Calculated properties

Q: What does DFT-PBEsol give for a Zn-on-Li substitution (site 4 of 6) in hexagonal Li₁₁Mg (P6̄m2, hexagonal) (1 in 44)?
A: The density of states within about 0.4 eV of the Fermi level is 0.440 states/eV per atom.